{"compound": "MgV2O2F6", "space_group": "P1, triclinic", "method": "r2SCAN+U", "⟨q_Bader⟩(Mg) [e]": 1.80, "⟨q_Bader⟩(V) [e]": 2.27, "⟨q_Bader⟩(O) [e]": -0.93, "⟨q_Bader⟩(F) [e]": -0.75}
{"compound": "TiBi2", "space_group": "Fddd, orthorhombic", "method": "DFT-r2SCAN", "⟨q_Bader⟩(Ti) [e]": 1.01, "⟨q_Bader⟩(Bi) [e]": -0.51}
{"compound": "Pt2RhGe", "space_group": "Fmmm, orthorhombic", "method": "DFT-r2SCAN", "⟨q_Bader⟩(Pt) [e]": -0.39, "⟨q_Bader⟩(Rh) [e]": -0.03, "⟨q_Bader⟩(Ge) [e]": 0.81}
{"compound": "Mn2Pt3Zn", "space_group": "P4/mmm, tetragonal", "method": "DFT-r2SCAN", "⟨q_Bader⟩(Mn) [e]": 0.97, "⟨q_Bader⟩(Pt) [e]": -0.86, "⟨q_Bader⟩(Zn) [e]": 0.63}
{"compound": "SrAg2O4", "space_group": "I41/a", "method": "DFT-r2SCAN", "⟨q_Bader⟩(Ag) [e]": 1.15, "⟨q_Bader⟩(Sr) [e]": 1.66, "⟨q_Bader⟩(O) [e]": -0.99}
{"compound": "TmPd2In", "space_group": "Fm-3m, cubic", "method": "DFT-r2SCAN", "⟨q_Bader⟩(Tm) [e]": 1.66, "⟨q_Bader⟩(Pd) [e]": -0.96, "⟨q_Bader⟩(In) [e]": 0.26}
{"compound": "Mg3Pt2Ga3", "space_group": "Cmcm", "method": "DFT-r2SCAN", "⟨q_Bader⟩(Mg) [e]": 1.59, "⟨q_Bader⟩(Pt) [e]": -2.07, "⟨q_Bader⟩(Ga) [e]": -0.21}
{"compound": "SrPd2CuGa4", "space_group": "R-3m", "method": "DFT-r2SCAN", "⟨q_Bader⟩(Sr) [e]": 1.37, "⟨q_Bader⟩(Pd) [e]": -0.87, "⟨q_Bader⟩(Cu) [e]": -0.06, "⟨q_Bader⟩(Ga) [e]": 0.11}
{"compound": "MgZr3", "space_group": "Pmmn, orthorhombic", "method": "DFT-r2SCAN", "⟨q_Bader⟩(Mg) [e]": 1.40, "⟨q_Bader⟩(Zr) [e]": -0.47}
{"compound": "ordered Mg7In0.5Al0.5", "space_group": "P4/mmm, tetragonal", "method": "DFT-r2SCAN", "⟨q_Bader⟩(Mg) [e]": 0.53, "⟨q_Bader⟩(In) [e]": -3.40, "⟨q_Bader⟩(Al) [e]": -3.96}
{"compound": "Cu5AgZn2", "space_group": "Amm2, orthorhombic", "method": "DFT-r2SCAN", "⟨q_Bader⟩(Cu) [e]": -0.05, "⟨q_Bader⟩(Ag) [e]": -0.27, "⟨q_Bader⟩(Zn) [e]": 0.26}
{"compound": "CaLa2CoSn", "space_group": "P4/mmm, tetragonal", "method": "DFT-r2SCAN", "⟨q_Bader⟩(Ca) [e]": 1.29, "⟨q_Bader⟩(La) [e]": 1.04, "⟨q_Bader⟩(Co) [e]": -1.38, "⟨q_Bader⟩(Sn) [e]": -1.99}
{"compound": "Nb2RuPd", "space_group": "P4/mmm, tetragonal", "method": "DFT-r2SCAN", "⟨q_Bader⟩(Nb) [e]": 0.98, "⟨q_Bader⟩(Ru) [e]": -0.91, "⟨q_Bader⟩(Pd) [e]": -1.06}
{"compound": "Tl3ScCr2Se6", "space_group": "C2/m, monoclinic", "method": "DFT-r2SCAN", "⟨q_Bader⟩(Tl) [e]": 0.57, "⟨q_Bader⟩(Sc) [e]": 1.80, "⟨q_Bader⟩(Cr) [e]": 1.28, "⟨q_Bader⟩(Se) [e]": -1.01}
{"compound": "RbCdSbI6", "space_group": "P312, trigonal", "method": "r2SCAN+rVV10", "⟨q_Bader⟩(Rb) [e]": 0.83, "⟨q_Bader⟩(Cd) [e]": 0.92, "⟨q_Bader⟩(Sb) [e]": 1.09, "⟨q_Bader⟩(I) [e]": -0.47}
{"compound": "C21H16O3", "space_group": "P2_1, monoclinic", "method": "r2SCAN+rVV10", "⟨q_Bader⟩(C) [e]": 0.12, "⟨q_Bader⟩(H) [e]": 0.06, "⟨q_Bader⟩(O) [e]": -1.18}
{"compound": "C17H18O", "space_group": "P-1, triclinic", "method": "r2SCAN+rVV10", "⟨q_Bader⟩(C) [e]": 0.03, "⟨q_Bader⟩(H) [e]": 0.04, "⟨q_Bader⟩(O) [e]": -1.22}
{"compound": "YNiC", "space_group": "P4_2/mmc, tetragonal", "method": "DFT-r2SCAN", "⟨q_Bader⟩(Y) [e]": 1.82, "⟨q_Bader⟩(Ni) [e]": -0.19, "⟨q_Bader⟩(C) [e]": -1.64}
{"compound": "HfPt5Zn2", "space_group": "I4/mmm, tetragonal", "method": "DFT-r2SCAN", "⟨q_Bader⟩(Hf) [e]": 2.01, "⟨q_Bader⟩(Pt) [e]": -0.66, "⟨q_Bader⟩(Zn) [e]": 0.63}
{"compound": "CaYAgGe", "space_group": "F-43m, cubic", "method": "DFT-r2SCAN", "⟨q_Bader⟩(Ca) [e]": 1.33, "⟨q_Bader⟩(Y) [e]": 1.60, "⟨q_Bader⟩(Ag) [e]": -1.17, "⟨q_Bader⟩(Ge) [e]": -1.76}
{"compound": "PrBi", "space_group": "Fm-3m", "method": "r2SCAN+rVV10", "⟨q_Bader⟩(Pr) [e]": 1.55, "⟨q_Bader⟩(Bi) [e]": -1.55}
{"compound": "Na2CeNpN4", "space_group": "P2/m", "method": "DFT-r2SCAN", "⟨q_Bader⟩(Na) [e]": 0.84, "⟨q_Bader⟩(Ce) [e]": 2.00, "⟨q_Bader⟩(Np) [e]": 2.29, "⟨q_Bader⟩(N) [e]": -1.49}
{"compound": "melilite-type Er2Be2GeO7", "method": "DFT-r2SCAN", "⟨q_Bader⟩(Er) [e]": 2.25, "⟨q_Bader⟩(Be) [e]": 1.75, "⟨q_Bader⟩(Ge) [e]": 2.49, "⟨q_Bader⟩(O) [e]": -1.50}
{"compound": "Y3MgSc3Se8", "space_group": "R-3m, rhombohedral", "method": "DFT-r2SCAN", "⟨q_Bader⟩(Y) [e]": 1.80, "⟨q_Bader⟩(Mg) [e]": 1.69, "⟨q_Bader⟩(Sc) [e]": 1.65, "⟨q_Bader⟩(Se) [e]": -1.50}